Calculated properties

compound & space group & system & theory & result \\
\hline
AuCdZr & P63/mmc & - & r2SCAN & theoretical bandgap 0.00 eV \\
Ga2Sc3Zn & Cmcm & - & r2SCAN & cell volume per atom 19.4 Å³/atom \\
As4HgIn4Se & R3m & - & r2SCAN+rVV10 & formation energy of the most stable exchange antisite pair 0.04 eV \\
BiCoC3O3 & I41/amd & Ni on Co's site & the study of a defect (r2SCAN+rVV10, against HSE06's band edges) & defect formation enthalpy at mid-gap EF under the growth conditions most favourable to the defect 1.25 eV \\